First-principles data

L12 FeNi₃(221) surface (space group Pm3̄m) / r²SCAN / E_surf: 2.5 J/m²
Ba₃Ge₂N₂(301̄) surface (space group P2₁/m) / r2SCAN+rVV10 / E_surf: 0.7 J/m²